{"compound": "Ag2IrCu21", "space_group": "P2/m", "method": "HISS", "remark": "doubtful: it includes the strain energy of another functional's geometry", "formation energy referenced to the Pmmm phases of AgCu7 and IrCu7 [meV per atom]": 7.538}